Computed values

We ran DFT-HSE06 on a (100)-oriented As1 La1 O1 Rh1 surface [P4/nmm] (6.1 Å thick film) and found that its work function Φ is 3.67 eV.
When the (0001) surface of GaAlP2 [R-3m] (12.9 Å film) is calculated with r2SCAN+D4, the work function Φ is 4.52 eV.
We ran DFT-r2SCAN on a (10-10)-oriented C1 N2 Nb3 surface [P-62m] (17.8 Å thick film) and found that its work function Φ is 4.00 eV.
We ran DFT-HSE06 on a (110)-oriented Al1 Cu1 Ir1 Ru1 surface [P4mm] (10.1 Å thick film) and found that its work function Φ is 4.90 eV.
We ran DFT-r2SCAN on a (11-20)-oriented Co2 Ni1 Pd1 surface [P-6m2] (3.8 Å thick film) and found that its work function Φ is 4.55 eV.
We ran DFT-r2SCAN on a (100)-oriented Fe7 Si1 surface [I4/mmm] (5.9 Å thick film) and found that its work function Φ is 4.85 eV.
When a (10-10)-oriented Hg1 La1 Pd1 surface [P-62m] (6.7 Å thick film) is calculated with rev-vdW-DF2, the work function Φ is 3.24 eV.
When a (10-10)-oriented Mn1 Sn1 surface [P6/mmm] (12.3 Å thick film) is calculated with DFT-HSE06, the work function Φ is 4.25 eV.
We ran r2SCAN+SOC on a (100)-oriented Mo1 N1 Zr1 surface [P4/nmm] (4.8 Å thick film) and found that its work function Φ is 3.45 eV.
When a (0001)-oriented Mo1 Ta2 Ti6 surface [P-3] (11.2 Å thick film) is calculated with DFT-PBEsol, the work function Φ is 3.48 eV.
We ran DFT-PBEsol on Sb-site Si in a sheet of Sb1 Se2 (sublattice concentration 1/12) and found that its work function Φ is 5.28 eV.
When a (10-10)-oriented Al4 Ni1 Pt2 surface [R-3m] (6.0 Å thick film) is calculated with vdW-DF3-opt2, the work function Φ is 4.51 eV.